First-principles data

compound  space group  case  functional  mean distance to the nearest neighbour [Å]  distance between the film's outermost nuclei [Å]  shortest distance between two atoms [Å]
Ti2NbSb(110) surface  P4/mmm  7.3 Å film  r2SCAN  2.781  5.639  2.718
PdNi6(11-20) surface  R-3m  3.8 Å film  PBEsol  2.339  2.823  2.234
Al2PAs  Pca21  (100) surface, 3.4 Å film  HSE06  2.330  2.308  2.293
La8Al2Ge  C2/m  (001) surface, 20.1 Å film  r2SCAN  3.126  18.51  3.005